According to HSE06 ΔSCF on r2SCAN+rVV10 geometries, an F atom (bonded to 2 Hf of the surface; F-surface Hf 2.11 to 2.14 Å) of the adsorbed product of the step WF5* → WF4* + F* (earlier: WF6 dissociates at its bond to F) on bare monoclinic HfO2(-111) (coverage 0.76 per nm²) (remark: its lab check passed, but had no case like this; the product may have lower forms) has a core-level F 1s binding energy (from the vacuum level of the adsorbate-free surface, calibrated to one measured line) of 690.38 eV.